DFT results

Q: What does r²SCAN ΔSCF on r²SCAN+rVV10 geometries give for a Cl atom (bonded to Ge of the surface) of the adsorbed product of the step TiCl4 → TiCl3* + Cl* on bare Ge(100), with buckled dimers (p(2×2)) (coverage 0.78 per nm²) (remark: its lab check passed, but had no case like this; the product may have lower forms)?
A: The Cl 2p3/2 binding energy (referenced to the vacuum level of the adsorbate-free surface, calibrated to one measured line) is 202.99 eV.

Task: estimate the RPBE ΔSCF on r²SCAN+rVV10 geometries result for a Cl atom (bonded to Mo, and to Si of the surface; one of 2 alike) of intact adsorbed MoCl5 on Si-terminated bare CoSi2(111) surface (outermost trilayer Si-Co-Si) (coverage = 0.91/nm2) (remark: its lab check passed, but had no case like this; at best metastable, as a reacted form is lower).
Answer: BE(Cl 2p3/2) relative to the Fermi edge with single-line experimental calibration 198.94 eV

Task: estimate the r²SCAN ΔSCF on r²SCAN+rVV10 geometries result for a Cl atom (bonded to 2 Al of the surface) of reacted Si2Cl6 (split into Cl4Si2 (on Al and N) and 2 × Cl (on Al)) on bare AlN(10-10) (coverage 1.08 per nm²) (remark: its lab check passed, but had no case like this; other products may be lower).
Answer: Cl 2p3/2 binding energy (referenced to the vacuum level of the adsorbate-free surface, calibrated to one measured line) 204.45 eV

Task: estimate the RPBE ΔSCF on r²SCAN+rVV10 geometries result for a Cl atom (bonded to Mo, and to Pt of the surface; Cl-Mo 2.73 Å, Cl-surface Pt 2.34 Å) of intact adsorbed MoO2Cl2 on Pt(111) (clean surface) (coverage = 0.94/nm2) (remark: its lab check passed, but had no case like this; partly dissociated, with a bond stretched by over 18%).
Answer: BE(Cl 2p3/2) relative to the Fermi edge with single-line experimental calibration 197.52 eV

Q: What does HSE06 ΔSCF on r²SCAN+rVV10 geometries give for a Cl atom (bonded to In of the surface) of reacted HCl (split into Cl (on In) and H (on O)) on fluorinated bixbyite In2O3(111) at a bridging F coverage of 3.4 nm⁻² (coverage = 0.56/nm2) (remark: its lab check passed, but had no case like this; other products may be lower)?
A: The Cl 2p3/2 binding energy (referenced to the vacuum level of the adsorbate-free surface, calibrated to one measured line) is 203.92 eV.

Q: What does RPBE ΔSCF on r²SCAN+rVV10 geometries give for a Cl atom (bonded to P; one of 3 alike) of intact adsorbed PCl3 on H_fcc/Ru(0001) at θ_H = 1 (coverage = 0.99/nm2) (remark: its lab check passed, but had no case like this)?
A: The BE(Cl 2p3/2) relative to the Fermi edge with single-line experimental calibration is 199.31 eV.

Q: What does PBEsol ΔSCF on r²SCAN+rVV10 geometries give for a Cl atom (bonded to Ta; accepting 2 H bonds from O; one of 3 alike) of intact adsorbed TaCl5 on (-111)-oriented monoclinic ZrO2 after surface hydroxylation (4.5 × 10¹⁴ OH/cm² in bridging sites) (coverage = 0.75/nm2) (remark: its lab check passed, but had no case like this; a bond of the surface opens)?
A: The Cl 2p3/2 binding energy (referenced to the vacuum level of the adsorbate-free surface, calibrated to one measured line) is 203.70 eV.

Q: What does HSE06 ΔSCF on r²SCAN+rVV10 geometries give for a Cl atom (bonded to Si; accepting an H bond from O) of intact adsorbed SiMeCl3 on hydroxylated monoclinic HfO2(-111), with 2.3 terminal OH and 2.3 bridging OH per nm² (coverage 0.76 per nm²) (remark: its lab check passed, but had no case like this; at best metastable, as a reacted form is lower)?
A: The Cl 2p3/2 binding energy (referenced to the vacuum level of the adsorbate-free surface, calibrated to one measured line) is 204.05 eV.

Q: What does PBEsol ΔSCF on r²SCAN+rVV10 geometries give for a Cl atom (in Cl3H5HfN3Ti; bonded to Ti; accepting 2 H bonds from N) of the adsorbed product of the step Hf-N-H* + TiCl4 → Hf-N-TiCl3* + HCl (earlier: HfCl4 binds at N-H and loses Cl as HCl, then NH3 replaces the grafted group's Cl with NH2, releasing HCl (three times)) on β-Si3N4(0001) with 6.0 NH2 and 6.0 NH per nm² (coverage 0.67 per nm²) (remark: its lab check passed, but had no case like this; the product may have lower forms)?
A: The Cl 2p3/2 binding energy (referenced to the vacuum level of the adsorbate-free surface, calibrated to one measured line) is 201.36 eV.

Task: estimate the r²SCAN ΔSCF on r²SCAN+rVV10 geometries result for a Cl atom (bonded to Si of the surface) of reacted ClF3 (split into Cl (on Si) and 3 × F (on Si)) on Si(110) surface with each outermost Si atom capped by one H atom (coverage = 0.80/nm2) (remark: other products may be lower).
Answer: Cl 2p3/2 binding energy (referenced to the vacuum level of the adsorbate-free surface, calibrated to one measured line) 203.72 eV

Task: estimate the PBEsol ΔSCF on r²SCAN+rVV10 geometries result for a Cl atom (in Cl2Zr; bonded to Zr; one of 2 alike) of the adsorbed product of the step O-H* + O-ZrCl3* → (O)2ZrCl2* + HCl (earlier: ZrCl4 binds at O-H and loses Cl as HCl) on α-cristobalite SiO2(101) with 4.9 Q³ silanols/nm² (coverage = 0.61/nm2) (remark: its lab check passed, but had no case like this; the product may have lower forms).
Answer: Cl 2p3/2 binding energy (referenced to the vacuum level of the adsorbate-free surface, calibrated to one measured line) 204.98 eV

Task: estimate the r²SCAN ΔSCF on r²SCAN+rVV10 geometries result for a Cl atom (in a molecule with no bond to the surface; bonded to Si; one of 6 alike) of intact adsorbed Si2Cl6 on Ir(111) (clean surface) (coverage = 0.98/nm2) (remark: its lab check passed, but had no case like this; at best metastable, as a reacted form is lower).
Answer: BE(Cl 2p3/2) relative to the Fermi edge with single-line experimental calibration 199.82 eV

Q: What does PBEsol ΔSCF on r²SCAN+rVV10 geometries give for a Cl atom (in Cl3Ti; bonded to Ti, and to Co of the surface; one of 3 alike) of the adsorbed product of the step TiCl4 → TiCl3* + Cl* on Co(0001) (clean surface) (coverage = 1.19/nm2) (remark: its lab check passed, but had no case like this; the product may have lower forms)?
A: The BE(Cl 2p3/2) relative to the Fermi edge with single-line experimental calibration is 198.73 eV.

Task: estimate the HSE06 ΔSCF on r²SCAN+rVV10 geometries result for a Cl atom (in Cl5Si2; bonded to Si; accepting an H bond from S; one of 5 alike) of the adsorbed product of the step S-H* + Si2Cl6 → S-Si(SiCl3)Cl2* + HCl (SiCl3 = trichlorosilyl) on zinc-blende ZnS(110) with as many H2S as top-layer Zn, one in three dissociated to SH and H (coverage = 0.82/nm2) (remark: its lab check passed, but had no case like this; the surface is metastable, as it has a lower form; the product may have lower forms).
Answer: Cl 2p3/2 binding energy (referenced to the vacuum level of the adsorbate-free surface, calibrated to one measured line) 204.79 eV

Q: What does r²SCAN ΔSCF on r²SCAN+rVV10 geometries give for a Cl atom (bonded to Ga of the surface) of reacted Cl2 (split into Cl (on N) and Cl (on Ga)) on bare GaN (10-10) substrate (coverage = 1.01/nm2) (remark: its lab check passed, but had no case like this; other products may be lower)?
A: The Cl 2p3/2 binding energy (referenced to the vacuum level of the adsorbate-free surface, calibrated to one measured line) is 203.40 eV.

Task: estimate the PBEsol ΔSCF on r²SCAN+rVV10 geometries result for a Cl atom (in Cl3Si; bonded to Si) of the adsorbed product of the step SiCl3* → SiCl2* + Cl* (earlier: Si2Cl6 dissociates at its bond to SiCl3; SiCl3 = trichlorosilyl) on bare α-Al2O3(0001) (coverage 0.73 per nm²) (remark: its lab check passed, but had no case like this; the product may have lower forms).
Answer: Cl 2p3/2 binding energy (referenced to the vacuum level of the adsorbate-free surface, calibrated to one measured line) 204.12 eV

Task: estimate the r²SCAN ΔSCF on r²SCAN+rVV10 geometries result for a Cl atom (in Cl3In; bonded to In, and to Si of the surface) of reacted InCl3 (inserted into a surface Ge-Si bond) on Si0.5Ge0.5(100)-(2×1):H with one H per dimer atom (coverage = 0.82/nm2) (remark: its lab check passed, but had no case like this; one random arrangement of the alloy; other products may be lower).
Answer: Cl 2p3/2 binding energy (referenced to the vacuum level of the adsorbate-free surface, calibrated to one measured line) 204.37 eV

Q: What does r²SCAN ΔSCF on r²SCAN+rVV10 geometries give for a Cl atom (bonded to 2 Ga of the surface) of reacted ZrCl4 (split into Cl3Zr (on Ga and O) and Cl (on Ga)) on clean β-Ga2O3(010) surface (coverage = 0.73/nm2) (remark: its lab check passed, but had no case like this; the surface is metastable, as it has a lower form; other products may be lower)?
A: The Cl 2p3/2 binding energy (referenced to the vacuum level of the adsorbate-free surface, calibrated to one measured line) is 205.65 eV.

Task: estimate the PBEsol ΔSCF on r²SCAN+rVV10 geometries result for a Cl atom (in AlCl; bonded to Al) of the adsorbed product of the step O-H* + O-AlMeCl* → (O)2AlCl* + CH4 (earlier: AlMe2Cl monomer binds at O-H and loses Me as CH4) on hydroxylated hexagonal La2O3(0001), with 10.0 OH per nm² (coverage 0.83 per nm²) (remark: its lab check passed, but had no case like this; one of several forms of this termination; the surface is metastable, as it has a lower form; the product may have lower forms; a little less sure, as it converged slowly).
Answer: Cl 2p3/2 binding energy (referenced to the vacuum level of the adsorbate-free surface, calibrated to one measured line) 202.58 eV

Task: estimate the RPBE ΔSCF on r²SCAN+rVV10 geometries result for a Cl atom (bonded to W) of intact adsorbed WOCl4 on bare TiN (100) substrate (coverage = 0.86/nm2) (remark: its lab check passed, but had no case like this; a charge-transfer final state, so the main line may lie higher).
Answer: BE(Cl 2p3/2) relative to the Fermi edge with single-line experimental calibration 197.98 eV

Q: What does PBEsol ΔSCF on r²SCAN+rVV10 geometries give for a Cl atom (bonded to Zr) of intact adsorbed ZrCl4 on bare anatase TiO2(101) (coverage 0.86 per nm²) (remark: its lab check passed, but had no case like this)?
A: The Cl 2p3/2 binding energy (referenced to the vacuum level of the adsorbate-free surface, calibrated to one measured line) is 203.49 eV.

Q: What does RPBE ΔSCF on r²SCAN+rVV10 geometries give for a Cl atom (bonded to 3 W of the surface) of reacted SiCl2 (split into ClSi (on W) and Cl (on W)) on W(110) (clean surface) (coverage = 0.88/nm2) (remark: its lab check passed, but had no case like this; other products may be lower)?
A: The BE(Cl 2p3/2) relative to the Fermi edge with single-line experimental calibration is 199.62 eV.

Q: What does HSE06 ΔSCF on r²SCAN+rVV10 geometries give for a Cl atom (in Cl4Ta; bonded to Ta, and to Zn of the surface) of reacted TaCl5 (split into Cl4Ta (on O and Zn) and Cl (on Zn)) on (0001)-oriented wurtzite-phase ZnO, surface-hydroxylated to 5.6 bridging OH groups/nm² (coverage = 0.92/nm2) (remark: its lab check passed, but had no case like this; the slab has an unscreened polarization field; the slab's own field lowers the top's lines by roughly 0.2 eV against the substrate's; other products may be lower)?
A: The Cl 2p3/2 binding energy (referenced to the vacuum level of the adsorbate-free surface, calibrated to one measured line) is 201.77 eV.

Q: What does r²SCAN ΔSCF on r²SCAN+rVV10 geometries give for a Cl atom (bonded to W, and to Ni of the surface) of intact adsorbed WCl6 on bare NiAl (110) substrate (coverage = 1.08/nm2) (remark: its lab check passed, but had no case like this; partly dissociated, with a bond stretched by over 18%; may be in another magnetic state; at best metastable, as a reacted form is lower)?
A: The BE(Cl 2p3/2) relative to the Fermi edge with single-line experimental calibration is 198.82 eV.